Simulation summary

Task: estimate the HSE06 result for silicon moving by the Si(0)-Si(3+)-O route at the boundary of SiO2 with (001)-oriented silicon (entry 1 of model A, Si-Si length 2.39 Å, Si-O-Si angle 118 deg) at a strain of +3.2%.
Answer: formation energy (reference: atom in c-Si) 2.82 eV, energy after the jump minus energy before 1.65 eV and hopping barrier 1.80 eV

Q: What does r2SCAN give for the (20-21) ruthenium grain boundary containing an interstitial carbon impurity in cavity 2?
A: The average segregation energy per defect is -1.16 eV and the grain boundary expansion is 0.278 Å.

Task: estimate the HSE06 (VASP, on relaxed structures) result for P hopping along Si⁰-Si³⁺-O at a rough Si(001)/SiO2 interface (entry 2: Si-Si 2.27 Å, Si-O-Si 124°).
Answer: formation energy (reference: atom in c-Si) 2.55 eV

Task: estimate the a tunnelling model on HSE06+SOC result for substitutional Ga on Si site 13 (6 Ti and 1 Si neighbors) in the film of the amorphous Ti0.50Si0.50/Si contact (sample 8).
Answer: log10 of the specific contact resistivity in Ω·cm² -8.60

Q: What does the mean of r2SCAN and BEEF-vdW give for oxygen on a monolayer of Ni on Cu on Ni(111) at +1% strain?
A: The O adatom adsorption energy (1/4 ML) is -2.62 eV, the E_ads(O) from 1/4 to 1/2 ML is -1.60 eV and the layer inversion energy for the two outermost layers under adsorbed oxygen is 0.40 eV per atom.

Q: What does r2SCAN (our DFT code) give for O* on the Ir monolayer of Ir/Ru/Os(0001)?
A: The E_ads(O) from 1/2 to 1 ML is -0.26 eV.

Q: What does RPA (VASP) give for oxygen chemisorbed on a one-atom-thick rhenium overlayer on the (111) face of platinum at -3 percent strain?
A: The E_ads(O) from 1/2 to 1 ML is -2.85 eV.

Task: estimate the r2SCAN (VASP, on a learned potential's structure, cutoff ev: 450, grain ang: 14, mesh ang: 32, relaxed ang: 10, semicore: True) result for a Σ5(210) CSL boundary in Rh decorated with S at interstice no. 1.
Answer: average segregation energy per defect -2.00 eV

Task: estimate the r2SCAN result for substitutional P on Si site 2 (1 Ti and 4 Si neighbours) in plane 1 of the a-Ti0.50Si0.50/Si contact (wide sample 9).
Answer: ΔV on dopant incorporation -4.70 Å3, remaining energy difference once the dopant is removed 0.00083 eV and unsigned residual change in volume following dopant removal 0.16 Å3

Q: What does r2SCAN (our DFT code, unrelaxed, k points: 4) give for substitutional P on Si site 1 (4 Si neighbors) in layer 4 of the a-Ni0.50(Si,Ge)0.50/Si0.5Ge0.5 contact (sample 3)?
A: The energy of segregation from the bulk is -0.52 eV and the ΔSBH for electrons is -0.557 eV.

Task: estimate the r2SCAN (CP2K, on a learned potential's structure, mesh ang: 28, transmission mesh ang: 130) result for the Rh Σ11(113) grain boundary with P substituted at the tight site.
Answer: area-specific resistance 0.596 fΩ m²

Q: What does r2SCAN give for the Ga-doped a-Ti0.50(Si,Ge)0.50/Si0.5Ge0.5 contact (wide sample 7, dopant on Si site 1 in plane 2, coordination: 2 Ge + 2 Si)?
A: The ΔV on dopant incorporation is 0.142 Å3, the remaining energy difference once the dopant is removed is 0.0011 eV and the unsigned residual change in volume following dopant removal is 0.36 Å3.

Task: estimate the r2SCAN (CP2K, relaxed, arrangements: 3) result for the sulfur jump along the Si⁴⁺-O-Al linkage in model B of amorphous SiO2 strained by -2.1% (charge -1, aluminum in place of Si⁴⁺, across site 2, Si-O-Si bond angle of 117°).
Answer: energy after the jump minus energy before -0.150 eV

Q: What does HSE06+SOC give for C in a void of the film (site 2, with 3 Hf and 4 Si as neighbours) at a contact of amorphous Hf0.50Si0.50 on Si, sample 3 (remark: the film changed)?
A: The energy of segregation from the bulk is -0.36 eV and the ΔSBH for electrons is 0.189 eV.

Task: estimate the r2SCAN result for substitutional Sb on Si site 3 of plane 3, with 4 Si nearest neighbors, in sample 4 of an amorphous Ni0.50Si0.50 contact to Si.
Answer: ΔV on dopant incorporation 8.53 Å3, remaining energy difference once the dopant is removed 0.00079 eV and unsigned residual change in volume following dopant removal 0.060 Å3

Q: What does r2SCAN (CP2K, on a learned potential's structure, mesh ang: 28, transmission mesh ang: 130) give for a Σ13(320) grain boundary in Rh with C for its tight atom?
A: The area-specific resistance is 0.387 fΩ m².

Task: estimate the HSE06+SOC result for silicon contacted by amorphous Ti0.50Si0.50 (wide sample 1) with As in place of Si at site 8 of plane 5 (4 neighboring Si atoms).
Answer: energy of segregation from the bulk -0.32 eV and ΔSBH for electrons -0.433 eV

Q: What does r2SCAN (VASP, relaxed, force limit: 0.1, k points: 4, spin orbit: False) give for the Sn impurity occupying Si site 1 in atomic plane 1 of an amorphous Ti0.62(Si,Ge)0.38 contact to Si0.5Ge0.5 (sample 3, neighbouring atoms: 3 Ti, 2 Ge and 1 Si)?
A: The energy of segregation from the bulk is -0.38 eV, the ΔSBH for electrons is -0.06 eV and the ΔV on dopant incorporation is 8.03 Å3.

Task: estimate the PET-MAD (a learned potential) result for O* on the Pd monolayer of Pd/Os/Ru(0001).
Answer: O adatom adsorption energy (1/4 ML) -1.83 eV, E_ads(O) from 1/4 to 1/2 ML -1.05 eV, E_ads(O) from 1/2 to 1 ML 0.22 eV and ω⊥ of adsorbed O at θ = 1/4 ML 461 1/cm

Task: estimate the PET-MAD (a learned potential, grain ang: 22, relaxed ang: 14) result for a coincidence site lattice boundary in molybdenum (Σ27, (552) boundary plane).
Answer: specific grain-boundary energy 1.958 J m⁻² and grain boundary expansion 0.245 Å

Q: What does the mean of r2SCAN and BEEF-vdW give for an oxygen adlayer on a Pt(111) slab at +4% strain with the second metal layer replaced by Pd?
A: The O adatom adsorption energy (1/4 ML) is -1.56 eV, the E_ads(O) from 1/4 to 1/2 ML is -1.00 eV, the E_ads(O) from 1/2 to 1 ML is 0.06 eV, the change in work function at a coverage of 1/4 monolayer is 0.07 eV, the ω⊥ of adsorbed O at θ = 1/4 ML is 365 1/cm and the layer inversion energy for the two outermost layers under adsorbed oxygen is -0.012 eV per atom.

Task: estimate the the mean of r2SCAN and BEEF-vdW result for oxygen on a monolayer of Co on Rh(111) at -4% strain.
Answer: O adatom adsorption energy (1/4 ML) -2.80 eV, E_ads(O) from 1/4 to 1/2 ML -1.53 eV, E_ads(O) from 1/2 to 1 ML -1.64 eV and layer inversion energy for the two outermost layers under adsorbed oxygen 0.35 eV per atom

Task: estimate the RPA (GPAW, free layers: 2, k points: 12, layers: 4) result for oxygen on Ru(0001) at -2.5% strain.
Answer: E_ads(O) from 1/2 to 1 ML -1.41 eV

Q: What does r2SCAN give for the W Σ3(112) GB with interstitial F (site 1), interstitial P (site 3) and substitutional S (tight site) in a 3× supercell?
A: The average segregation energy per defect is -0.71 eV and the grain boundary expansion is 0.983 Å.

Task: estimate the r2SCAN result for a (31-40) grain boundary in Ru with O for its tight atom.
Answer: average segregation energy per defect -1.37 eV, specific grain-boundary energy 1.42 J m⁻², grain boundary expansion 0.481 Å and area-specific resistance 0.922 fΩ m²

Q: What does the mean of r2SCAN and BEEF-vdW give for oxygen on a monolayer of Al on Mo(110) at +2% strain?
A: The O adatom adsorption energy (1/4 ML) is -4.49 eV, the ω⊥ of adsorbed O at θ = 1/4 ML is 441 1/cm and the layer inversion energy for the two outermost layers under adsorbed oxygen is 0.84 eV per atom.

Task: estimate the the mean of r2SCAN and BEEF-vdW result for oxygen on a monolayer of Tc on Au(111) at -0.5% strain.
Answer: O adatom adsorption energy (1/4 ML) -4.17 eV, E_ads(O) from 1/4 to 1/2 ML -4.20 eV, E_ads(O) from 1/2 to 1 ML -3.22 eV, change in work function at a coverage of 1/4 monolayer -0.28 eV, ω⊥ of adsorbed O at θ = 1/4 ML 392 1/cm and layer inversion energy for the two outermost layers under adsorbed oxygen 1.3 eV per atom

Task: estimate the MP2 (Psi4) result for the pathway for SiH2 insertion into the H3C-SiH3 bond.
Answer: barrier to insertion 40.72 kJ mol⁻¹

Task: estimate the r2SCAN (our DFT code, free layers: 2, k points: 12, layers: 4) result for oxygen adsorbed on a single atomic layer of palladium over iridium on rhodium (111) subjected to +1% strain.
Answer: O adatom adsorption energy (1/4 ML) -1.21 eV

Q: What does LDA (CP2K, on a learned potential's structure, grid ry: 600, mesh ang: 28, transmission mesh ang: 130) give for Σ9(221) Ir GB + F_Ir (loose site)?
A: The area-specific resistance is 0.841 fΩ m².

Task: estimate the BEEF-vdW (VASP) result for oxygen adsorbed on a single atomic layer of rhenium over osmium on ruthenium (0001) subjected to +0.6% strain.
Answer: O adatom adsorption energy (1/4 ML) -3.30 eV, E_ads(O) from 1/4 to 1/2 ML -3.11 eV and E_ads(O) from 1/2 to 1 ML -2.74 eV

Q: What does r2SCAN (VASP, on a learned potential's structure, coarse mesh, cutoff ev: 450, semicore: True) give for the Σ5(210) GB of Mo (2-fold cell) with O and S co-segregated to interstitial positions 1 and 2, respectively, and the large-volume Mo site vacant?
A: The average segregation energy per defect is -2.06 eV.